Calculated properties

## amorphous-phase In2O3, O atom (neighbours In at 2.23 Å (which has 6 O), In at 2.24 Å (6 O), In at 2.25 Å (6 O)), defect-free, quenched sample 4, 1 eV broadening, energy scale calibrated to ZnO's measured peak
r2SCAN with a full core hole results
remark: not checked against measurements; a learned potential made the glass
peak cross-section of the O K-edge absorption (1st of 4 peaks): 1.14 Mb
peak cross-section of the O K-edge absorption (2nd of 4 peaks): 0.75 Mb
peak cross-section of the O K-edge absorption (3rd of 4 peaks): 0.78 Mb
peak cross-section of the O K-edge absorption (4th of 4 peaks): 0.36 Mb